formula; space group; case; functional; result
MnFeCo6; P4/mmm; -; DFT (LDA); net magnetic moment μ 0.58 μB/atom
Be3MnCoZn3; P-4m2; +4.5% shear strain between [110] and [001]; MACE-MPA-0 (machine-learned potential); "energy relative to the unstrained structure 6.884 meV atom⁻¹; shear stress σ_s 4.448 GPa"
intermetallic PdAg2Sn; Fm-3m, #225; -; LDA+SOC; "D(E) averaged from about 0.2 eV below to about 0.2 eV above E_F 0.368 states/eV per atom; average Fermi velocity 8.672 10⁵ m/s"
CdSn2O3 (cadmium tin oxide); C2/m, #12; +2.4% uniaxial strain parallel to [010]; PET-OMAD-S (machine-learned potential); "energy relative to the unstrained structure 4.336 meV atom⁻¹; applied uniaxial stress (σ > 0 for tension) 3.227 GPa"